DFT results

* aqueous cleavage of the Si-Si bond of SiH3-SiH3 (a cluster model of silicon) by F⁻ with NH4⁺, 3 additional explicit water molecules, 1 M preassociated etchant, alternative associative pathway, not the lowest path found: ωB97M-V/SMD//B3LYP-D4 (remark: this method missed its lab check; rough, as a constrained structure stands in for a saddle) Gibbs energy barrier at 25 °C (largest rise from the reactants or any minimum reached first) 100.9 kJ/mol
* gaseous SnCl2(OiPr), name: dichloro(isopropoxo)tin: ωB97M-V//ωB97X-D3(BJ) (remark: not checked against measurements; the ion is at best metastable) adiabatic ionization energy 8.09 eV
* O vacancy with added Cl near the interface of orthorhombic Hf0.5Zr0.5O2(100) on amorphous SiO2, 0.3 Å from interface 1, on the orthorhombic Hf0.5Zr0.5O2 side: HSE (remark: one site in one model) net spin moment (charge state +3) 0.00 μB, length of the Cl atom's shortest bond, to O (charge state +3) 1.666 Å, intrinsic atomic orbital (IAO) charge of the Cl atom (charge state +3) 0.39 e
* dinickel silicide [Pnma, No. 62], hop of a host Ni atom into an adjacent Ni vacancy, 2.56 Å hop, Δr = (-0.13, 0, -0.35) in fractional coordinates, Ni 4c site (NN Si, 2.32 Å) → Ni 4c site (NN Si, 2.29 Å): r²SCAN + a wind-force scattering model (remark: this method missed its lab check; its sign is often wrong in transition metals) electron-wind coefficient K, the wind's effective charge times the resistivity (negative if pushed along the electron flow) (current along the jump) -236 μΩ cm
* free-standing MoSi2N4 monolayer with an O adatom: dielectric-dependent range-separated hybrid r²SCAN (remark: such values missed their lab check) transition level above valence band (+1/0) 0.12 eV, transition level below conduction band (+1/0) 2.73 eV, transition level relative to the vacuum level (+1/0) -5.91 eV, transition level above valence band (0/-1) 0.83 eV, transition level below conduction band (0/-1) 2.01 eV, transition level relative to the vacuum level (0/-1) -5.19 eV
* hydroxylated α-quartz SiO2(0001) (9.7 geminal OH/nm²), C atom (in C8H26N4Sn; bonded to 3 H and N; one of 8 alike) of reacted Sn(NMe2)4 (turned into C8H26N4Sn (with H2 from the slab, on O)), adsorbate coverage of 0.70 per nm²: r²SCAN ΔSCF on r²SCAN+rVV10 geometries (remark: not checked against measurements; other products may be lower) core-level C 1s binding-energy shift (relative to C bonded to 3 H and N in gaseous Sn(NMe2)4) 0.64 eV, initial-state part of the C 1s shift (relative to C bonded to 3 H and N in gaseous Sn(NMe2)4) 1.39 eV, final-state (screening) part of the C 1s shift (relative to C bonded to 3 H and N in gaseous Sn(NMe2)4) -0.75 eV
* NiSi [Pnma], randomly placed C atoms on Si sites, 6.2 per 100 lattice sites, or 12% of the Si sites: r²SCAN on PBEsol geometries density of states at the Fermi level 0.29 states/(eV atom)
* thermal ALD of Rh on the Rh(111) surface from cyclopentadienylrhodium dicarbonyl and N2H4, doses: 10 Pa for 2 s then 100 Pa for 10 s, with 5 s purges: a mean-field microkinetic model on r²SCAN+rVV10//rev-vdW-DF2 (worse than guessing on published processes) (remark: this model missed its lab check; the model has no sink for the precursor's carbon, so any that stays limits growth; the slab's lower magnetic state isn't used; no growth of Rh, with solid C favoured; that may be false, as this functional puts deposition too far uphill; not yet steady) net Rh growth per cycle (100 °C) 0.0098 atoms/nm²
* gaseous GeBr2I2, name: dibromodiiodogermane: PBE0-D3(BJ)//ωB97X-D3(BJ) (remark: not checked against measurements) adiabatic ionization energy 9.24 eV, adiabatic electron affinity 2.59 eV
* O2* → 2 O* on the Si-terminated (112) surface of tetragonal MoSi2 with 12.1 preadsorbed O atoms per nm², surface cell area 1.24 nm²: harmonic transition-state theory on optB88-vdW//rev-vdW-DF2 (remark: the same calculation in rev-vdW-DF2 missed its lab check on clean surfaces' barriers; the layer has a lower arrangement that the search missed; the surface itself rearranges; the layer rearranges into a higher form than its reference, and a lower one may exist; may include a further rebuilding of the surface; the path may rise further; any barrier to entering the layer is left out; only an estimate, as no saddle converged) log10 of the reaction probability per collision from the gas (300 °C, if the layer doesn't block it) 0.0
* a (001) superlattice of perovskite SrTiO3 and SrSnO3, 1 and 1 cation planes in turn, stress-free, space group P1, pseudocubic axes a ≤ b: r²SCAN+rVV10 (remark: this method missed its lab check; functionals disagree on how polar it is; the cell is polar, so this may be a frozen ferroelectric's response; its symmetry isn't settled; omits the quantum motion that keeps real SrTiO3 non-polar) soft-mode frequency along a 94 cm-1, soft-mode frequency along b 26 cm-1, soft-mode frequency along c 158 cm-1, soft-mode share of the ionic permittivity along a 0.13, soft-mode share of the ionic permittivity along b 0.11, soft-mode share of the ionic permittivity along c 0.12
* amorphous 1:3:6 indium-gallium-zinc oxide, Zn atom (bonded to 4 O at 1.93 to 2.01 Å), undefected host, quenched structure no. 2: r²SCAN with semicore states (remark: such values missed their lab check; a learned potential made the glass) quadrupole coupling C_Q of ⁶⁷Zn 29.9 MHz
* reaction CH3C(CH2)CHC(CH2)(CH3)O* → dmpd* + O* on Ru(10-15), dmpd: 2,4-dimethylpentadienyl: RPBE//rev-vdW-DF2 activation barrier from the adsorbed reactant 0.73 eV
* gas-phase reaction MnCp(CO)2(PF3) → MnCp(CO)2 + PF3: a collision-limit estimate on ωB97M(2)//PBE0-D3(BJ) (remark: not checked against measurements; far from the other functionals; a ground state's spin is unsure) log10 of an upper bound on the high-pressure rate constant in s⁻¹ (200 °C) -13.9, log10 of an upper bound on the high-pressure rate constant in s⁻¹ (300 °C) -7.9, log10 of an upper bound on the high-pressure rate constant in s⁻¹ (400 °C) -3.7
* LaNi2Si [R-3m, No. 166]: r²SCAN (remark: not checked against measurements) ballistic conductance per area (across the (0001) plane) 0.366 ×10¹⁵ S/m², ballistic conductance per area (across the (10-10) plane) 0.737 ×10¹⁵ S/m², ballistic conductance per area (across the (11-20) plane) 0.719 ×10¹⁵ S/m², ballistic conductance per area (across the (10-11) plane) 0.736 ×10¹⁵ S/m², ballistic conductance per area (mean over all planes) 0.637 ×10¹⁵ S/m²
* unsupported 8-cation-layer HfO2 (100) slab cleaved from the tetragonal P42/nmc phase, top and bottom surfaces each with 1 O swapped for as many NH per 37 Å², Miller indices of the 3.6 × 3.6 × 5.2 Å cell: r²SCAN+rVV10 (remark: not checked against measurements; the film left that phase as it relaxed, and what it became depends on the search) excess stress per face along the cell's 5.16 Å edge (positive if tensile) -7.91 N/m, excess stress per face perpendicular to the cell's 5.16 Å edge (positive if tensile) 10.35 N/m, magnitude of the shear excess stress per face along the cell's 5.16 Å edge 0.03 N/m